Calculated properties

1. Al at the Σ9 (221)[1-10] symmetric tilt grain boundary in fcc Cu, substituting for Cu, 2.61 solute atoms per nm²: LAK + Landauer transport (remark: the same calculation in r2SCAN missed its lab check on pure metals' clean boundaries; the solute hardly binds there; the solute's site lies off the boundary plane; may not be converged) solute contribution to the specific grain boundary resistance 0.030 fΩ m², specific resistance (resistance × area) 0.285 fΩ m², average probability of electron reflection 24.5 %, Landauer G/A 0.8592 ×10¹⁵ S/m²
2. C at the Σ3 (112)[1-10] coherent twin boundary in bcc Mo, interstitial dopant, areal concentration 8.22×10¹⁸ m⁻²: PBEsol + Landauer transport (remark: the same calculation in r2SCAN missed its lab check on pure metals' clean boundaries) solute contribution to the specific grain boundary resistance 0.383 fΩ m², specific resistance (resistance × area) 1.02 fΩ m², average probability of electron reflection 56.0 %, Landauer G/A 0.5461 ×10¹⁵ S/m²
3. O atom occupying a grain-boundary interstice in hcp Ru, asymmetric 64° boundary, (8 -9 1 12)/(3 2 -5 -18), site ranked 30 of 159 by stability with a machine-learned interatomic potential (1 = most stable), 0.8 solute atoms/nm²: r²SCAN + Landauer transport (remark: this method missed its lab check on pure metals' clean boundaries) solute contribution to the specific grain boundary resistance 0.026 fΩ m², specific resistance (resistance × area) 0.718 fΩ m², mean electron reflection probability for incidence from the (8 -9 1 12) grain 54.4 %, mean electron reflection probability for incidence from the (3 2 -5 -18) grain 56.3 %, Landauer G/A 0.7709 ×10¹⁵ S/m²
4. Sc at the Σ5 [001] symmetric tilt grain boundary with (210) boundary plane in fcc Ir, substitutional solute on the Ir site, 1.21 atoms nm⁻²: PBEsol with spin–orbit coupling + Landauer transport (remark: the same calculation in r2SCAN missed its lab check on pure metals' clean boundaries; may not be converged) solute contribution to the specific grain boundary resistance 0.062 fΩ m², specific resistance (resistance × area) 0.559 fΩ m², average probability of electron reflection 52.2 %, Landauer G/A 0.9340 ×10¹⁵ S/m²
5. Ti substituting for Al at the Σ3 (112)[1-10] symmetric tilt grain boundary in CsCl-type NiAl, solute coverage of 2.49 nm⁻²: LAK + Landauer transport (remark: the same calculation in r2SCAN missed its lab check on pure metals' clean boundaries; may not be converged) solute contribution to the specific grain boundary resistance 0.253 fΩ m², specific resistance (resistance × area) 0.559 fΩ m², average probability of electron reflection 36.9 %, Landauer G/A 0.6598 ×10¹⁵ S/m²
6. interstitial O at the Σ27 35.4° asymmetric GB (1 -4 1)/(-11 -4 5) in fcc Rh, site ranked 104 of 146 by stability with a machine-learned interatomic potential (1 = most stable), 1.09 solute atoms/nm²: LAK + Landauer transport (remark: the same calculation in r2SCAN missed its lab check on pure metals' clean boundaries) solute contribution to the specific grain boundary resistance 0.052 fΩ m², specific resistance (resistance × area) 0.485 fΩ m², mean electron reflection probability for incidence from the (1 -4 1) grain 53.8 %, mean electron reflection probability for incidence from the (-11 -4 5) grain 53.3 %, Landauer G/A 1.105 ×10¹⁵ S/m²